Calculated properties

When the (11-20) surface of Pb5S3Te2 (space group R-3m) (8.6 Å film) is calculated with MACE-MPA-0 (machine-learned potential), the surface energy γ is 0.18 J m-2.